First-principles data

CH3 adsorbed on Mo(110) already carrying 10.7 O adatoms per square nanometre, cell cross-section 1.12 nm^2 | optB88-vdW//rev-vdW-DF2 (remark: the same calculation in rev-vdW-DF2 missed its lab check on clean surfaces; the layer has a lower arrangement that the search missed) | surface binding energy of the adsorbate, Eb (negative if bound) -2.28 eV
SiH2I2 adsorbed on a Ni/Si-terminated NiSi(111) slab already carrying 0.6 iPr-dad per nm², 1.54 nm² cell, iPr-dad: 1,4-diisopropyl-1,4-diazabutadiene | r2SCAN+rVV10//rev-vdW-DF2 (remark: the same calculation in rev-vdW-DF2 missed its lab check on clean surfaces; an adsorbed state may be short-lived) | surface binding energy of the adsorbate, Eb (negative if bound) -2.21 eV
CH3OH(ads) on Ru(0001) at a preadsorbed p-cymene coverage of 0.6 nm⁻², 1.59 nm² cell, cymene: p-cymene | r2SCAN+rVV10//rev-vdW-DF2 (remark: the same calculation in rev-vdW-DF2 missed its lab check on clean surfaces) | surface binding energy of the adsorbate, Eb (negative if bound) -0.84 eV
BCl3 adsorbed on the clean NiO(100) surface, adsorbed without dissociation, 0.73/nm² | rev-vdW-DF2//r2SCAN+rVV10 (remark: not checked against measurements; no Hubbard U) | adsorption energy, negative when adsorption is favourable -2.14 eV
Al(CH3)2Cl on the CH3-modified Al3Ta(110) slab (aluminum termination, initial CH3 surface density 8.6 per nm²), cell cross-section 1.4 nm^2 | RPBE//rev-vdW-DF2 (remark: the same calculation in rev-vdW-DF2 missed its lab check on clean surfaces; the layer has a lower arrangement that the search missed) | surface binding energy of the adsorbate, Eb (negative if bound) 0.14 eV
SiH2(NEt2)2 adsorbed on Ge(100)-(2×1), with one Cl on each dimer atom, adsorbed without dissociation, 0.39/nm² | RPBE-D3//r2SCAN+rVV10 (remark: not checked against measurements) | adsorption energy, negative when adsorption is favourable -0.47 eV
Ir(EtCp)(chd) adsorbed on Ir(211) precovered with 7.7 O per nm², 1.82 nm² cell, chd: 1,3-cyclohexadiene | RPBE//rev-vdW-DF2 (remark: the same calculation in rev-vdW-DF2 missed its lab check on clean surfaces; an adsorbate's ring lies on the surface, and has nearly left its metal) | surface binding energy of the adsorbate, Eb (negative if bound) 2.32 eV | change in adsorbate binding energy from the clean surface (positive = weakened, negative = strengthened) 4.23 eV
SiH2I2 adsorbed on Si-terminated MnP-type RhSi(011) (axes b < a < c) precovered with 4.4 CH2CHCH2 per nm², 1.58 nm² cell | rev-vdW-DF2 (remark: this method missed its lab check on clean surfaces) | surface binding energy of the adsorbate, Eb (negative if bound) -0.48 eV
CH3NCH2 adsorbed on the Si-terminated Mo3Si(110) surface precovered with 14.8 Si atoms/nm², cell cross-section 1.35 nm^2 | r2SCAN+rVV10//rev-vdW-DF2 (remark: the same calculation in rev-vdW-DF2 missed its lab check on clean surfaces; the surface itself rearranges; the layer has a lower arrangement that the search missed) | surface binding energy of the adsorbate, Eb (negative if bound) -2.00 eV | change in adsorbate binding energy from the clean surface (positive = weakened, negative = strengthened) -0.26 eV
Si(OEt)4 adsorbed on fluorinated rutile SnO2(110), with 4.7 terminal F and 4.7 bridging F per nm², adsorbed without dissociation, 0.78/nm² | RPBE-D3//r2SCAN+rVV10 (remark: not checked against measurements; the gap nearly closes, so it's sensitive to the cell and method; depends on the slab's thickness) | adsorption energy, negative when adsorption is favourable -0.86 eV
NiCl2 adsorbed on Si-terminated NiSi2(111) precovered with 15.6 Si per nm², 1.15 nm² cell | r2SCAN+rVV10//rev-vdW-DF2 (remark: the same calculation in rev-vdW-DF2 missed its lab check on clean surfaces; an adsorbed state may be short-lived; it may split as it lands) | surface binding energy of the adsorbate, Eb (negative if bound) -2.91 eV | change in adsorbate binding energy from the clean surface (positive = weakened, negative = strengthened) -0.14 eV
CF3/hydroxylated anatase TiO2(001), terminal OH density 4.7 nm⁻², adsorbed without dissociation, 0.78/nm² | rev-vdW-DF2//r2SCAN+rVV10 (remark: not checked against measurements; a self-trapped state could be lower; the gap nearly closes, so it's sensitive to the cell and method; the real surface's reconstruction is left out; at best metastable, as a reacted form is lower in r2SCAN+rVV10; a bond of the surface opens) | adsorption energy, negative when adsorption is favourable -2.07 eV
SiMe3Cl adsorbed on hydroxylated tetragonal SrTiO3(001), SrO-ended, with 3.3 OH that bridge two Sr and 3.3 lattice OH per nm², adsorbed without dissociation, 0.83/nm² | RPBE-D3//r2SCAN+rVV10 (remark: not checked against measurements; the real surface's reconstruction is left out; the surface is metastable, as it has a lower form; at best metastable, as a reacted form is lower in r2SCAN+rVV10) | adsorption energy, negative when adsorption is favourable -0.59 eV
TaCl5 on C-type (bixbyite) Y2O3(111) after fluorination to 3.1 bridging F per square nanometre, adsorbed without dissociation, 0.52/nm² | HSE06-D3//r2SCAN+rVV10 (remark: not checked against measurements) | adsorption energy, negative when adsorption is favourable -3.51 eV
Sc(MeCp)3 adsorbed on Al/Sc-terminated Al3Sc(111) precovered with 2.5 CH3CH(CH2)CH3 per nm², cell cross-section 2.03 nm^2 | rev-vdW-DF2 (remark: this method missed its lab check on clean surfaces) | surface binding energy of the adsorbate, Eb (negative if bound) -1.61 eV | change in adsorbate binding energy from the clean surface (positive = weakened, negative = strengthened) 0.02 eV
SiH2I2 adsorbed on Si-terminated NbSi2(10-12) precovered with 7.8 CH3 per nm², 1.53 nm² cell | r2SCAN+rVV10//rev-vdW-DF2 (remark: the same calculation in rev-vdW-DF2 missed its lab check on clean surfaces; the surface itself rearranges; an adsorbed state may be short-lived; it may split as it lands; may include a further rebuilding of the surface) | surface binding energy of the adsorbate, Eb (negative if bound) -0.38 eV
NH3 adsorbed on Rh(111) precovered with 2.5 Me-amd per nm², 1.57 nm² cell, Me-amd: N,N'-dimethylacetamidinate | rev-vdW-DF2 (remark: this method missed its lab check on clean surfaces) | surface binding energy of the adsorbate, Eb (negative if bound) -0.84 eV
H2 adsorbed on Al-terminated γ-TiAl(110) precovered with 8.8 H per nm², 1.37 nm² cell | rev-vdW-DF2 (remark: this method missed its lab check on clean surfaces) | surface binding energy of the adsorbate, Eb (negative if bound) -0.05 eV | change in adsorbate binding energy from the clean surface (positive = weakened, negative = strengthened) 0.00 eV
atomic N adsorbed on zinc-blende ZnS(110), with one H2S for each top Zn, a third of them split into SH and H, surface coverage 0.82 /nm² | ωB97M-V//r2SCAN+rVV10 (remark: not checked against measurements; the surface is metastable, as it has a lower form; at best metastable, as a reacted form is lower in r2SCAN+rVV10) | adsorption energy, negative when adsorption is favourable -1.99 eV | adsorption energy E_ads, with ½ E(N2) as the adsorbate reference 3.01 eV
CH4* on Al/Co-terminated CoAl(110) precovered with 6.6 Al(CH3)/nm², cell cross-section 0.91 nm^2 | rev-vdW-DF2 (remark: this method missed its lab check on clean surfaces) | surface binding energy of the adsorbate, Eb (negative if bound) -0.10 eV | change in adsorbate binding energy from the clean surface (positive = weakened, negative = strengthened) 0.02 eV
surface-bound Al(N(CH3)2)F2 on RuAl (110), Al/Ru-terminated | RPBE//rev-vdW-DF2 (remark: the same calculation in rev-vdW-DF2 missed its lab check) | surface binding energy of the adsorbate, Eb (negative if bound) -1.09 eV | formation energy relative to Al(s), CH4(g), NH3(g), HF(g) and H2(g) -1.49 eV
PH3 adsorbed on hydroxylated MgO(111), with 13.1 bridging OH per nm², coverage 1.09 per nm², intact | r2SCAN+rVV10 (remark: not checked against measurements) | adsorption energy, negative when adsorption is favourable -0.20 eV
CH3CHCHC(CH3)O on the Al-terminated (100) surface of NiAl | optB88-vdW//rev-vdW-DF2 (remark: the same calculation in rev-vdW-DF2 missed its lab check) | surface binding energy of the adsorbate, Eb (negative if bound) -3.45 eV | E_form (ref. CH4(g), H2O(g), H2(g)) 1.86 eV
SiH3(NiPr2) adsorbed on aminated monoclinic HfO2(001), with 3.8 bridging NH2 and 3.8 bridging OH per nm², adsorbed without dissociation, 0.95/nm² | rev-vdW-DF2//r2SCAN+rVV10 (remark: not checked against measurements; the surface is metastable, as it has a lower form) | adsorption energy, negative when adsorption is favourable -0.61 eV
AlH2(iPr-amd) adsorbed on Al/Cu-terminated θ-CuAl2(101), iPr-amd: N,N'-diisopropylacetamidinate | rev-vdW-DF2 (remark: this method missed its lab check) | surface binding energy of the adsorbate, Eb (negative if bound) -1.36 eV | formation energy referenced to solid Al and gas-phase CH4, NH3 and H2 4.86 eV
H2 on the Al-terminated (10-11) surface of Ni2Al3 | optB88-vdW//rev-vdW-DF2 (remark: the same calculation in rev-vdW-DF2 missed its lab check) | surface binding energy of the adsorbate, Eb (negative if bound) -0.06 eV
SiH2I2 adsorbate on CoSi2(111) (Si termination) precovered with diisopropylacetamidinate at 1.3 nm⁻², 1.49 nm² cell, iPr-amd: N,N'-diisopropylacetamidinate | RPBE//rev-vdW-DF2 (remark: the same calculation in rev-vdW-DF2 missed its lab check on clean surfaces) | surface binding energy of the adsorbate, Eb (negative if bound) 0.38 eV
SiH3N(CH3)2 adsorbed on Si-terminated IrSi(011) (axes b < a < c) precovered with 5.1 F per nm², 1.57 nm² cell | optB88-vdW//rev-vdW-DF2 (remark: the same calculation in rev-vdW-DF2 missed its lab check on clean surfaces; it may split as it lands) | surface binding energy of the adsorbate, Eb (negative if bound) -1.25 eV
Zr(NEtMe)4 adsorbed on bare hexagonal La2O3(0001), adsorbed without dissociation, 0.83/nm² | HSE06-D3//r2SCAN+rVV10 (remark: not checked against measurements) | adsorption energy, negative when adsorption is favourable -3.27 eV
Hf(NEtMe)4 adsorbed on a free monolayer of WS2, adsorbed without dissociation, 0.72/nm² | ωB97M-V//r2SCAN+rVV10 (remark: not checked against measurements) | adsorption energy, negative when adsorption is favourable -1.04 eV
O2/(2×2)-O/Pt(111) with a quarter monolayer of fcc-site O, adsorbed without dissociation, 0.94/nm² | r2SCAN+rVV10 (remark: not checked against measurements) | adsorption energy, negative when adsorption is favourable -0.39 eV
EtSH adsorbed on β-Si3N4(0001) with 6.0 Si-H and 6.0 NH per nm², coverage 0.67 per nm², intact | RPBE-D3//r2SCAN+rVV10 (remark: not checked against measurements) | adsorption energy, negative when adsorption is favourable -0.48 eV